Calculated properties

Crystal  Case  Functional  Remark  Result
the aqueous conversion of [Sr(C2H3O2)(H2O)8]⁺ (capped square antiprismatic, singlet, ligand bound by 1 carboxyl O) to [Sr(C2H3O2)(H2O)6]⁺ (dodecahedral, singlet, ligand bound by 2 carboxyl O)  balanced by liquid water; ligand, in any protonation state: acetate  r²SCAN-D4/SMD//B3LYP-D4 with no outer waters  not checked against measurements  standard-state Gibbs free energy change (25 °C) -5.3 kJ mol⁻¹
wurtzite Al0.67Sc0.33N with Ga on 8.33% of the cation sites  (0001) film at +1% biaxial strain, one quasi-random Al28Sc16Ga4N48 cell  r²SCAN+rVV10  -  Bader charge of Al (average) 2.49 e; Bader charge of Sc (average) 1.89 e; Bader charge of Ga (average) 1.63 e; Bader charge of N (average) -2.22 e